First-principles data

crystal; symmetry; functional; perceptual lightness L*; CIELAB a* (+ red, − green); b*; C*
tetragonal Ti3WRh2; P4/mmm, tetragonal; DFT (r2SCAN); 79; 0.00; 6; 6
YIr12B6; R-3m; DFT (r2SCAN); 81; 0.00; 2; 2